Computed values

Sr₂Rh₄NiP₃ in #115, under biaxial strain of +2% in the (100) plane | vdW-DF2 | density of states within about 0.2 eV of the Fermi level 0.764 states/eV per atom | spin polarisation near the Fermi level -0.33 % | largest spin moment on one atom 0.159 μB
La₆InGa in #187, at a pressure of 3 GPa | PBEsol | density of states within about 0.2 eV of the Fermi level 1.163 states/eV per atom
CaFe₂BiO₆ in #146, FM ordering | MS-B86bl | density of states within about 0.2 eV of the Fermi level 0.333 states/eV per atom | spin polarisation near the Fermi level -25.66 % | largest spin moment on one atom 3.568 μB
ZrPtGe2 in P4/nmm, at 4 GPa | r2SCAN | density of states within about 0.2 eV of the Fermi level 0.446 states/eV per atom